monoclinic CTaTi (space group Cm), with the lattice vectors of TaVC; DFT (r2SCAN); electron-phonon resistivity at 300 K 99.9 micro-ohm cm
trigonal BiLaO6Pt (space group P312); DFT (LDA); E_form -1.83 eV per atom
trigonal AlIn2N3 (space group P3m1), pressure: 15 GPa; DFT-PBEsol (remark: without LO-TO splitting); highest-frequency Γ mode without LO–TO splitting 816 cm^-1
orthorhombic ordered Hf0.25Zr0.75Pd2 (space group Immm); DFT (r2SCAN); near-Fermi-level density of states (DOS, window half-width ≈ 0.4 eV) 0.515 states/eV per atom
trigonal Au2GaPbZn (space group P3m1); DFT-PBEsol; softest optical mode frequency at q = 0 (negative if unstable) 40.51 cm^-1
orthorhombic MgO4Os (space group Pnc2); optB88-vdW+U; near-Fermi-level density of states (DOS, window half-width ≈ 0.4 eV) 0.557 states/eV per atom
rhombohedral ordered GaSn0.5Si0.5Se (space group R3m); LC-ωPBE; calculated bandgap energy 4.16 eV
orthorhombic Mo5Ta (space group Cmmm), pressure: 5 GPa; WC; near-Fermi-level density of states (DOS, window half-width ≈ 0.2 eV) 0.505 states/eV per atom